Relaxed structures from a DFT study of these cases:
- a 2-atom Mg cluster on bare RuO2(110)
- a single Mg adatom on bare RuO2(110)
- a 3-atom Mg cluster on bare RuO2(110)
- a 4-atom Mg cluster on bare RuO2(110)
- a 5-atom Mg cluster on bare RuO2(110)
- a 6-atom Mg cluster on bare RuO2(110)

They can include metastable forms and reference structures, such as a clean host or a free molecule. Learned potentials proposed many of the starting structures, and made any amorphous part.

A slab (Mg6O72Ru36, net moment 8.4 μB), relaxed in r2SCAN+rVV10 with the first 36 atoms held:
114
Lattice="11.253 0 0 -4.1649 10.4539 0 0 0 27.3" pbc="T T F"
O 0 0 2
O 8.684 1.742 2
O 6.114 3.484 2
O 3.544 5.227 2
O 0.975 6.969 2
O -1.595 8.711 2
O 2.367 0.725 3.229
Ru 4.342 0.871 3.229
Ru 9.968 0.871 3.229
O 6.316 1.017 3.229
O -0.202 2.467 3.229
Ru 1.772 2.613 3.229
Ru 7.399 2.613 3.229
O 3.747 2.759 3.229
O 8.481 4.21 3.229
Ru -0.797 4.356 3.229
Ru 4.829 4.356 3.229
O 1.177 4.502 3.229
O 5.912 5.952 3.229
Ru 2.259 6.098 3.229
Ru 7.886 6.098 3.229
O -1.393 6.244 3.229
O 3.342 7.694 3.229
Ru -0.31 7.84 3.229
Ru 5.316 7.84 3.229
O 7.291 7.986 3.229
O 0.772 9.437 3.229
Ru -2.88 9.582 3.229
Ru 2.747 9.582 3.229
O 4.721 9.728 3.229
O 0 0 4.457
O 8.684 1.742 4.457
O 6.114 3.484 4.457
O 3.544 5.227 4.457
O 0.975 6.969 4.457
O -1.595 8.711 4.457
O 4.35 0.883 5.108
O 1.774 2.633 5.113
O -0.79 4.365 5.118
O 7.898 6.096 5.104
O 5.322 7.857 5.098
O 2.755 9.6 5.106
Ru 5.633 0.013 6.341
Ru 3.063 1.754 6.345
Ru -2.077 5.233 6.348
Ru 6.603 6.971 6.322
Ru 4.035 8.719 6.331
Ru 0.012 0.01 6.389
O 1.988 0.155 6.369
O 6.716 1.609 6.408
Ru 8.69 1.756 6.416
O -0.588 1.898 6.387
O 4.151 3.349 6.397
Ru 0.489 3.494 6.367
Ru 6.126 3.496 6.424
O 8.099 3.639 6.392
O 1.574 5.093 6.409
Ru 3.552 5.236 6.383
O 5.523 5.378 6.362
O -0.994 6.829 6.411
Ru 0.983 6.981 6.418
O 2.954 7.126 6.363
O 7.695 8.568 6.393
Ru -1.58 8.72 6.418
O 0.389 8.871 6.377
O 5.122 10.317 6.398
O 7.832 6.089 7.545
O 4.349 0.886 7.577
O 1.784 2.614 7.593
O -0.793 4.359 7.63
O 5.315 7.822 7.565
O 2.76 9.582 7.573
O 0.046 0.041 8.293
O 3.588 5.276 8.295
O 8.703 1.792 8.377
O 6.166 3.542 8.381
O 1.026 7.041 8.361
O -1.526 8.748 8.362
Ru 8.099 6.2 9.413
Ru 5.401 7.842 9.424
Ru 2.827 9.593 9.435
Ru 9.983 0.844 9.529
Ru 4.416 0.884 9.456
O 6.378 1.01 9.549
Ru 1.749 2.659 9.47
Ru -0.837 4.444 9.519
Ru 4.815 4.399 9.516
Ru 2.319 6.184 9.535
O 7.35 8.009 9.526
Ru -2.85 9.59 9.53
O 4.8 9.693 9.532
O 2.413 0.769 9.638
O 3.751 2.777 9.566
O 3.435 7.715 9.609
O 0.871 9.494 9.64
Ru 7.417 2.576 9.663
O 1.146 4.548 9.694
O -1.293 6.355 9.671
Ru -0.218 7.943 9.674
O -0.216 2.523 9.761
O 5.983 5.963 9.879
O 8.467 4.289 10.126
O 8.771 1.683 10.903
O 1.043 6.934 10.905
O -1.533 8.919 10.897
O 0.157 0.178 10.978
O 3.405 5.036 10.992
O 5.898 3.381 11.085
Mg 6.95 4.907 11.293
Mg 4 3.187 11.634
Mg 2.093 0.205 11.68
Mg 1.51 5.227 11.733
Mg -0.727 1.863 11.754
Mg 1.555 2.734 13.369

A slab (Mg6O72Ru36, net moment 4.4 μB), relaxed in RPBE with the first 36 atoms held:
114
Lattice="11.253 0 0 -4.1649 10.4539 0 0 0 27.3" pbc="T T F"
O 0 0 2
O 8.684 1.742 2
O 6.114 3.484 2
O 3.544 5.227 2
O 0.975 6.969 2
O -1.595 8.711 2
O 2.367 0.725 3.229
Ru 4.342 0.871 3.229
Ru 9.968 0.871 3.229
O 6.316 1.017 3.229
O -0.202 2.467 3.229
Ru 1.772 2.613 3.229
Ru 7.399 2.613 3.229
O 3.747 2.759 3.229
O 8.481 4.21 3.229
Ru -0.797 4.356 3.229
Ru 4.829 4.356 3.229
O 1.177 4.502 3.229
O 5.912 5.952 3.229
Ru 2.259 6.098 3.229
Ru 7.886 6.098 3.229
O -1.393 6.244 3.229
O 3.342 7.694 3.229
Ru -0.31 7.84 3.229
Ru 5.316 7.84 3.229
O 7.291 7.986 3.229
O 0.772 9.437 3.229
Ru -2.88 9.582 3.229
Ru 2.747 9.582 3.229
O 4.721 9.728 3.229
O 0 0 4.457
O 8.684 1.742 4.457
O 6.114 3.484 4.457
O 3.544 5.227 4.457
O 0.975 6.969 4.457
O -1.595 8.711 4.457
O 1.778 2.618 5.149
O -0.801 4.352 5.148
O 7.883 6.087 5.148
O 5.311 7.85 5.145
O 4.352 0.874 5.152
O 2.75 9.592 5.153
Ru 0.003 0.002 6.441
Ru 5.628 0.004 6.414
O 1.976 0.141 6.433
Ru 3.061 1.743 6.402
O -0.6 1.886 6.447
Ru 0.485 3.488 6.406
O 1.576 5.09 6.448
Ru -2.078 5.222 6.406
Ru 3.55 5.227 6.441
O 5.519 5.371 6.441
Ru 6.597 6.973 6.395
O 2.948 7.112 6.43
O 7.691 8.572 6.438
Ru 4.029 8.71 6.407
O 0.38 8.857 6.45
O 6.711 1.609 6.483
Ru 8.683 1.746 6.485
O 4.152 3.346 6.462
Ru 6.119 3.495 6.494
O 8.087 3.627 6.471
O -0.991 6.832 6.455
Ru 0.981 6.972 6.47
Ru -1.591 8.713 6.468
O 5.118 10.314 6.452
O 1.766 2.606 7.64
O 7.865 6.108 7.638
O 4.34 0.873 7.666
O -0.791 4.351 7.676
O 5.306 7.816 7.679
O 2.755 9.568 7.676
O 3.561 5.257 8.408
O 7.092 10.434 8.389
O 8.675 1.74 8.485
O 6.147 3.552 8.533
O 1.012 7.019 8.456
O -1.569 8.723 8.461
Ru 8.017 6.104 9.54
Ru 4.397 0.848 9.618
Ru 1.701 2.616 9.56
O 3.702 2.734 9.636
Ru -0.976 4.419 9.625
Ru 5.366 7.776 9.587
Ru 2.814 9.549 9.586
O 2.374 0.729 9.72
Ru 9.965 0.797 9.672
O 6.367 0.985 9.702
O -0.28 2.486 9.749
Ru 4.75 4.351 9.688
O 1.065 4.499 9.686
Ru 2.264 6.096 9.666
O -1.359 6.313 9.748
O 7.318 7.929 9.702
Ru -2.897 9.555 9.66
O 4.781 9.628 9.689
Ru 7.398 2.569 9.819
O 3.386 7.657 9.783
Ru -0.266 7.892 9.776
O 0.851 9.451 9.793
O 5.883 5.929 10.258
O 8.447 4.378 10.623
O 8.767 1.679 11.05
O 0.954 6.833 11.028
O -1.56 8.864 11.023
O 0.195 0.287 11.322
O 5.83 3.266 11.315
O 3.201 4.816 11.389
Mg 6.806 4.838 11.63
Mg 2.203 0.207 11.804
Mg -0.695 2.087 11.815
Mg 3.922 2.953 11.78
Mg 1.203 4.999 11.766
Mg 1.583 2.556 13.742
